HSE06 gives Cd₄AsSe₂I (#40) a total-energy difference E − E(ordered I-42m) of 6.448 meV per atom.

PBEsol predicts that CaGaSn (P63/mmc) (at 1 GPa) has a volume of 24 Å³ per atom.